Calculations on InRhPuO₆ (P3̄1c) with r2SCAN shifted to the HSE06 gap yield a refractive index at long wavelengths of 2.68, an electronic permittivity of 7.19, a refractive index at 589 nm of 3.07, a birefringence at long wavelengths of 0.538, a birefringence at 589 nm of 0.786 and an onset of direct absorption at 1 per μm of 1.85 eV. With r2SCAN+rVV10, we obtain for RbInI₂ (R3̄m) a mean Bader basin volume (Rb) of 30.3 Å³, a mean Bader basin volume (In) of 33.6 Å³ and a mean Bader basin volume (I) of 57.6 Å³. Calculations on Y₆Co₂Au (Immm) with r²SCAN yield a sizes of spin moments (with spin-orbit coupling, Co) of 1.08 μB. With r2SCAN+U, we obtain for NaSr₂PuO₆ (P2₁/c) a site moments (Pu) of 1.23 μB. With r²SCAN, we obtain for Hf₄MnCuP₂ (Pm) a sizes of spin moments (with spin-orbit coupling, Mn) of 2.65 μB and a net spin moment (with spin-orbit coupling) of 2.38 μB per formula unit. Calculations on KTl2ReCl8 (P2/m) with r2SCAN+rVV10 yield a formation energy of -1.21 eV/atom. Calculations on Nd3Ti3O8Se2 (P21/m) with r2SCAN+U yield a hole mass (along b) of 11 m_e and a hole mass (along a) of 26 m_e. With HSE06, we obtain for BiPdF₆ (Fm3̄m) a computed band gap of 0.00 eV. Calculations on CsFeF₃ (C2/c) with r2SCAN+U yield a Curie temperature of 48 K, a mean field temperature of 78 K, a Curie Weiss temperature of -67 K, a magnon bandwidth of 14 meV, a spin wave stiffness of 66 meV Å² and an exchange stiffness of 0.43 pJ/m. When CsFeF3 (6H, P63/mmc) is measured, the Curie-Weiss temperature is -85 K. When CsFeF3 (hexagonal BaTiO3 type (6H), P63/mmc) is measured, the Curie temperature is 60 K (ferrimagnetic). Calculations on KBe₂B₃O₇ (C2/c) with r²SCAN yield an electron mass (at 8° from the normal to the ab plane) of 0.43 m_e, an electron mass (at 8° from a) of 0.67 m_e and an electron mass (along b) of 0.70 m_e. Calculations on antiperovskite Mn₃PtN (Pm3̄m) with r²SCAN yield a magnetic moment of 0.00 μB/atom. Calculations on C₇H₁₅ClN₂O (P2₁) with r2SCAN+rVV10 shifted to the HSE06 gap yield a refractive index at long wavelengths of 1.58, an electronic permittivity of 2.50, a refractive index at 589 nm of 1.59, a birefringence at long wavelengths of 0.060, a birefringence at 589 nm of 0.064 and a Abbe number of 60. Calculations on K₄MnMo₃O₁₂ (P1̄) with r2SCAN+U yield an electron density of states mass of 9.9 m_e, an effective density of conduction states at 300 K of 7.8e+20 per cm³, a distance to the next conduction band of its spin of 0.03 eV, a hole density of states mass of 20 m_e, an effective density of valence states at 300 K of 2.3e+21 per cm³ and a distance to the next valence band of its spin of 0.71 eV. Calculations on Ni₅Pd₅Pt₂ (C2/m) with r²SCAN yield a magnetic moment of 0.57 μB/atom. With r²SCAN, we obtain for CaAlB3O7 (Cmme) a nearest neighbours (B–O) of 1.39 Å, a nearest neighbours (Al–O) of 1.82 Å and a nearest neighbours (Ca–O) of 2.45 Å. Calculations on Nd₂Cu(SO₄)₂(TeO₃)₂ (P1̄) with r²SCAN yield an electron mass (at 12° from the normal to the bc plane) of 41 m_e. With r²SCAN, we obtain for Zr2TaZn (P4/mmm) a wavelength (dip in reflectance) of 620 nm and a reflectance (dip in reflectance) of 47 %. Calculations on Hf3Zr2Co2 (C2/m) with r²SCAN yield a magnetisation of 0.13 T and a spin polarisation at Fermi level of -3 %. With r2SCAN+rVV10, we obtain for CsSnIF₂ (Pm) a distance to the next valence band of 1.19 eV. Calculations on Sc₃NiGa₃Sn₂ (P6̄2m) with r²SCAN yield an electrons per atom (filled shells, Sc 3d) of 1.9, a band centre from the Fermi level (filled shells, Sc 3d) of -2.09 eV, an electrons per atom (filled shells, Ni 3d) of 8.8, a band centre from the Fermi level (filled shells, Ni 3d) of -2.39 eV, an electrons per atom (filled shells, Ga 4s) of 1.1 and a band centre from the Fermi level (filled shells, Ga 4s) of -6.93 eV. With r²SCAN, we obtain for Li₄SbS₄ (Cmcm) an electrons per atom (filled shells, Sb 5s) of 1.6, a band centre from the valence band top (filled shells, Sb 5s) of -9.70 eV, an electrons per atom (filled shells, Sb 5p) of 2.4, an electrons per atom (filled shells, S 3p) of 5.0 and a band centre from the valence band top (filled shells, S 3p) of -2.58 eV. Calculations on NaAgPtF₆ (P3̄1c) with r²SCAN yield a mean Bader basin volume (Na) of 8.3 Å³, a mean Bader basin volume (Ag) of 20.0 Å³, a mean Bader basin volume (Pt) of 12.6 Å³ and a mean Bader basin volume (F) of 15.1 Å³. Calculations on chromous phosphate (Cr₃(PO₄)₂) (P2₁/c) with r2SCAN+U yield a largest spin moment within a sphere of 3.16 μB and a best other order less best altermagnet of -5.5 meV per magnetic atom. With r²SCAN, we obtain for YMo₆Se₄S₄ (P1) a nearest neighbours (Mo–S) of 2.41 Å, a nearest neighbours (Mo–Se) of 2.54 Å and a nearest neighbours (Y–S) of 2.70 Å.